Computed values

Task: estimate the harmonic transition-state theory on RPBE//rev-vdW-DF2 result for the reaction Ni(CH2CHCH2)2* → Ni(CH2CHCH2)* + CH2CHCH2* on Ni/Si-terminated NiSi(111) precovered with 7.8 Ni per nm² (1.16 nm² cell) (remark: the barrier may be far too high, as the path may not begin at the reactant's lowest pose; may be too fast, as any rise to the separated fragments isn't counted).
Answer: log10 of the reactive sticking probability at 300 °C 0.0

Task: estimate the HSE06 hybrid DFT result for He at an interstitial site in anatase titanium dioxide in I4₁/amd, #141 (at the lowest point of the migration energy curve) (remark: not checked against measurements).
Answer: minimum principal component of the elastic dipole tensor for q = 0 (positive = expansive) 0.2 eV, intermediate principal elastic dipole component, charge 0 (sign convention: positive = expansive) 3.3 eV and largest principal value of the elastic dipole tensor in charge state 0 (positive for lattice expansion) 4.9 eV

Task: estimate the r2SCAN meta-GGA result for an O atom (bonded to 2 Ga and 1 Zn; 3.84 Å from the defect) at an O vacancy holding one H (charge -1; as H on metal; the missing O was bonded to 3 Ga; nearest metals Ga at 1.5 Å, Ga at 1.7 Å, Ga at 2.1 Å, Zn at 3.6 Å and Ga at 3.6 Å) in amorphous Ga-Zn oxide (Ga:Zn = 2:1) (remark: such values missed their lab check; a learned potential made the glass; metals trap two of the electrons).
Answer: nuclear quadrupole coupling constant C_Q of ¹⁷O 4.94 MHz and asymmetry parameter η of the electric field gradient tensor 0.43

Q: What does optB86b-vdW on r2SCAN geometries give for Ti-site Sn in titanium diboride in P6/mmm, #191 (rich limits from the elemental reference phases or the onset of spontaneous vacancy formation, neglecting secondary compound phases) (remark: not checked against measurements; may not be converged with the cell's size)?
A: The Sn impurity formation energy in the Ti-rich limit, referenced to bulk Sn is 7.70 eV and the Sn impurity formation energy in the B-rich limit, referenced to bulk Sn is 4.41 eV.

Q: What does a mean-field microkinetic model on r2SCAN+rVV10//rev-vdW-DF2 (worse than guessing on published processes) give for thermal ALD of Co on Co(0001) from Co(CH2CHCH2)(CO)3, then CH3CH2OH (doses: 10 Pa for 2 s then 100 Pa for 10 s, with 5 s purges) (remark: this model missed its lab check; the model has no sink for the precursor's carbon, so any that stays limits growth; saturation is unsure, as dense layers rebuild the surface; unlimited, CVD-like growth from an endless supply of gas, with solid C favoured)?
A: The net areal density of Co atoms added per cycle at 200 °C is 0.17 atoms/nm².

Task: estimate the HSE06 hybrid DFT result for Zr-site Nb complexed with O-site F in monoclinic zirconia in P2₁/c, #14 (charge +1, spin 1/2, on the O site with 3 Zr at a mean 2.09 Å, about C1 symmetry, nucleus: O with 1 Nb at 2.08 Å and 3 Zr at 2.19 to 2.29 Å, 2.08 Å from the atom with the most spin).
Answer: ¹⁷O hyperfine coupling (Axx + Ayy + Azz)/3 2.22 MHz, ¹⁷O anisotropic HFCC A_aniso (A∥ = A_iso + 2A_aniso) -4.08 MHz, nuclear quadrupole coupling constant of ¹⁷O -1.69 MHz, ηQ 0.72, spin density integrated over the atom's Voronoi cell 0.030 electrons and PAW-sphere p spin population of the atom 0.008 electrons

Q: What does HISS give for a regular As-As bond with added NH near the interface of Al2O3 on As-terminated GaAs(001) (1.0 Å beneath the top (001) surface of GaAs, As-terminated, in contact with Al₂O₃, interface 1) (remark: one site in one model; a lower structure may be missing; the passivant doesn't stay bonded at the defect; includes a wider rearrangement of the stack; not checked against measurements)?
A: The passivation reaction energy (negative if exothermic) exchanging atoms with N₂ molecules and H₂ molecules at a Fermi level at mid-gap of GaAs is -1.33 eV and the passivation reaction energy (negative if exothermic) from NH3, releasing H2 (Fermi level at mid-gap of GaAs) is -0.10 eV.

Task: estimate the r2SCAN+rVV10 result for Y adatom defect on a suspended 1T-PtSe₂ monolayer (remark: depends on the cell's size; the same atoms are lower as another defect; not checked against measurements).
Answer: binding energy of the free neutral atom to the sheet (positive if bound) 4.97 eV